Calculated properties

| Formula | Symmetry | Method | Result |
|---|---|---|---|
| ZnPb2HgS4 | P-42m | HLE16 | average electron effective mass 0.43 m0 |
| Sr2Sn | Fm-3m, No. 225 | DFT (r2SCAN) | incompressibility 27 GPa |